First-principles data

Compound  Space group  Functional  Remark  Result
RaPaP2O8  C2/c, #15  DFT (r2SCAN)  -  mean Bader charge on radium atoms 1.76 e; mean Bader charge on protactinium atoms 2.82 e; mean Bader charge on phosphorus atoms 3.87 e; mean Bader charge on oxygen atoms -1.54 e
MnTmCsCl6  P312, #149  r2SCAN+U+rVV10 shifted to the HSE06 gap  4f levels left out  lowest photon energy with direct absorption coefficient α_dir ≥ 1 μm⁻¹ 5.86 eV; calculated absorption onset relative to the band gap 0.32 eV; lowest photon energy with direct absorption coefficient α_dir ≥ 10 μm⁻¹ 6.83 eV; optical absorption coefficient for vertical transitions at a wavelength of 589 nm 0.00 per μm; limiting efficiency of a 0.5-micrometre-thick solar cell based on the direct absorption spectrum 0.0 %
C12H24S4  P21, #4  r2SCAN+rVV10  -  number of electrons in occupied 2p states per C atom 3.3; occupied C 2p band center relative to the valence band maximum -5.61 eV; number of electrons in occupied 1s states per H atom 0.7; occupied H 1s band center relative to the valence band maximum -5.57 eV; number of electrons in occupied 3p states per S atom 4.2; occupied S 3p band center relative to the valence band maximum -2.47 eV
Mg3CdTe4  P-4m2  r2SCAN+rVV10  -  cadmium electric field gradient (V_zz) -0.67 ×10²¹ V/m²; Cd quadrupolar asymmetry parameter η_Q 0.00
C20H8Br2O2  P21/c, #14  r2SCAN+rVV10  -  oxygen electric field gradient (V_zz) -17.5 ×10²¹ V/m²; O quadrupolar asymmetry parameter η_Q 0.32; magnitude of e²qQ/h at the O site 10.8 MHz; highest O NQR frequency 3.19 MHz; bromine electric field gradient (V_zz) 73.6 ×10²¹ V/m²; Br quadrupolar asymmetry parameter η_Q 0.08
Ba2MgS3  Pnma  r2SCAN+rVV10  -  average Bader volume of Ba 26.9 Å^3; average Bader volume of Mg 6.2 Å^3; average Bader volume of S 34.7 Å^3
AgLa6Se5  C2/m, #12  r2SCAN+rVV10  -  ε″ (interband, 3 eV) 5.5; ε″ (interband, 5 eV) 5.6
Gd6NiSi2S14  P3  DFT (r2SCAN)  -  calculated smallest direct band-gap energy E_g,dir 1.78 eV